Computed values

HSE06//r2SCAN+rVV10 gives the reaction HF(g) → F(surface) + 1/2 H2(g) on F adsorbed on clean GaN(10-10), coverage 2.0 nm⁻² (in-plane supercell area: 0.99 nm2) (remark: not checked against measurements) a mean reaction energy (from zero up to this coverage) of 0.02 eV.
RPBE//r2SCAN+rVV10 predicts that the reaction HCl(g) → Cl(surface) + 1/2 H2(g) on initially bare Mo(100), after adsorbing 2.5 Cl per nm² (0.79 nm² cell) (remark: r2SCAN+rVV10 missed its lab check; r2SCAN+rVV10's magnetism here may be an artefact) has a mean reaction energy (from zero up to this coverage) of -1.96 eV.
RPBE//r2SCAN+rVV10 gives the reaction F(g) → F(surface) on monolayer MoS2, after adsorbing 11.5 F per nm² (1.40 nm² cell) (remark: not checked against measurements; a rebuilt layer, which a real surface needn't reach; its electronic state is in doubt) a mean reaction energy (from zero up to this coverage) of -2.71 eV.
rev-vdW-DF2//r2SCAN+rVV10 predicts that the reaction H(surface) + 1/2 I2(g) → I(surface) + 1/2 H2(g) on Si(100)(2×1)-H (one H atop each dimer atom) with 6.8 I per nm² substituted for H (in-plane supercell area: 1.18 nm2) (remark: r2SCAN+rVV10 missed its lab check on metals) has a mean reaction energy (from zero up to this coverage) of -0.80 eV.
rev-vdW-DF2//r2SCAN+rVV10 predicts that the reaction H(g) → H(surface) on clean Ni(100) surface after uptake of 1.0 H atoms/nm² (in-plane supercell area: 0.96 nm2) (remark: r2SCAN+rVV10 missed its lab check) has a mean reaction energy (from zero up to this coverage) of -2.92 eV.
r2SCAN+rVV10 predicts that the reaction O(surface) + 2 HCl(g) → 2 Cl(surface) + H2O(g) on chlorine-modified In2O3(111) (bixbyite, bare starting surface, 0.6 substitutions/nm², each replacing one O with 2 Cl) (in-plane supercell area: 1.78 nm2) (remark: not checked against measurements) has a mean reaction energy (from zero up to this coverage) of -3.26 eV.
r2SCAN+rVV10 gives the reaction NH3(g) → N(surface) + 3/2 H2(g) on initially bare Al(110), after adsorbing 13.3 N per nm² (0.90 nm² cell) (remark: this method missed its lab check; a rebuilt layer, which a real surface needn't reach) a mean reaction energy (from zero up to this coverage) of -1.35 eV.
RPBE//r2SCAN+rVV10 predicts that the reaction NH2(surface) + HCl(g) → Cl(surface) + NH3(g) on rearranged form of α-cristobalite SiO2(101) with NH2, after replacing 4.9 NH2 per nm² by Cl (in-plane supercell area: 1.63 nm2) (remark: not checked against measurements; the surface is metastable, as it has a lower form) has a mean reaction energy (from zero up to this coverage) of -0.32 eV and a mean reaction energy (from 3.7 per nm² up to this coverage) of -0.27 eV.
rev-vdW-DF2//r2SCAN+rVV10 predicts that the reaction O(surface) + 1/2 S2(g) → S(surface) + 1/2 O2(g) on rearranged form of bare β-Ga2O3(010), after replacing 0.7 O per nm² by S (1.37 nm² cell) (remark: not checked against measurements) has a mean reaction energy (from zero up to this coverage) of 0.38 eV.
RPBE//r2SCAN+rVV10 gives the reaction HCl(g) → HCl(surface, split or whole) on HCl-dosed m-HfO2(-111), initially clean, at an uptake of 10.7 HCl nm⁻² (in-plane supercell area: 1.31 nm2) (remark: not checked against measurements; a rebuilt layer, which a real surface needn't reach) a mean reaction energy (from zero up to this coverage) of -0.48 eV and a mean reaction energy (from 6.9 per nm² up to this coverage) of -0.17 eV.
rev-vdW-DF2//r2SCAN+rVV10 gives the reaction HCl(g) → Cl(surface) + 1/2 H2(g) on initially bare Pt(110), after adsorbing 4.6 Cl per nm² (0.87 nm² cell) (remark: r2SCAN+rVV10 missed its lab check; its electronic state is in doubt; r2SCAN+rVV10's magnetism here may be an artefact) a mean reaction energy (from zero up to this coverage) of -1.13 eV.
(RPA+rSE)@PBEsol//r2SCAN+rVV10 predicts that the reaction O(surface) + 2 HF(g) → 2 F(surface) + H2O(g) on initially clean a-InGaZnO4 after O → 2 F exchange at 3.4 O sites per nm² (in-plane supercell area: 1.16 nm2) (remark: not checked against measurements; a rebuilt layer, which a real surface needn't reach; one patch of a glass that a learned potential made) has a mean reaction energy (from zero up to this coverage) of -2.00 eV.
HSE06//r2SCAN+rVV10 gives the reaction OH(surface) + HF(g) → F(surface) + H2O(g) on Si0.5Ge0.5(100), with OH on each dimer's Si and H on its Ge, on alternate sides of the row, after replacing 1.6 OH per nm² by F (in-plane supercell area: 1.23 nm2) (remark: r2SCAN+rVV10 missed its lab check on metals; one random arrangement of the alloy) a mean reaction energy (from zero up to this coverage) of -0.42 eV and a mean reaction energy (from 0.8 per nm² up to this coverage) of -0.43 eV.
RPBE//r2SCAN+rVV10 predicts that the reaction HBr(g) → Br(surface) + 1/2 H2(g) on Br adsorbed on clean RuAl(110), coverage 1.0 nm⁻² (in-plane supercell area: 1.00 nm2) (remark: r2SCAN+rVV10 missed its lab check; r2SCAN+rVV10's magnetism here may be an artefact) has a mean reaction energy (from zero up to this coverage) of -1.25 eV.
rev-vdW-DF2//r2SCAN+rVV10 gives the reaction N(g) → N(surface) on initially bare Ir(111), after adsorbing 15.7 N per nm² (0.76 nm² cell) (remark: r2SCAN+rVV10 missed its lab check; a rebuilt layer, which a real surface needn't reach) a mean reaction energy (from zero up to this coverage) of -4.45 eV.
RPBE//r2SCAN+rVV10 predicts that the reaction OH(surface) + HCl(g) → Cl(surface) + H2O(g) on OH-terminated 4H-SiC(0001) (one OH per surface Si) with 6.1 OH/nm² replaced by Cl (in-plane supercell area: 0.98 nm2) (remark: r2SCAN+rVV10 missed its lab check on metals; on the hexagonally stacked one of this polytype's two terraces; the starting surface has a lower form) has a mean reaction energy (from zero up to this coverage) of 0.57 eV and a mean reaction energy (from 3.1 per nm² up to this coverage) of 0.63 eV.